DFT results

crystal  symmetry  theory  inverse range of the screening [Å⁻¹]
monoclinic Li2SnS3  C2/c  a fit to the RPA's screening (on r2SCAN's bands)  1.25
orthorhombic NaSi2N3  Cmc21  a fit to the RPA's screening (on r2SCAN's bands)  1.41
cubic Cs2PoBr6  Fm-3m  a fit to the RPA's screening (on r2SCAN's bands)  1.16
cubic CsSnCl3  Pm-3m  a fit to the RPA's screening (on r2SCAN's bands)  1.09
Ag2ZnGeS4  I-42m  a fit to the RPA's screening (on r2SCAN's bands)  1.27
demicheleite-(Cl) (BiSCl)  -  a fit to the RPA's screening (on r2SCAN's bands)  1.23
orthorhombic CuPS3  C222  a fit to the RPA's screening (on r2SCAN's bands)  1.29
rock-salt CsH  Fm-3m  a fit to the RPA's screening (on r2SCAN's bands)  1.11